Calculated properties

compound	method	remark	doping limit in cm⁻³ (log10)
ZnTe, doped with 10^16.89 cm⁻³ N, grown at 1000 °C with anion share 0.31	VASP (PBEsol)	in holes, at the solubility limit	18.70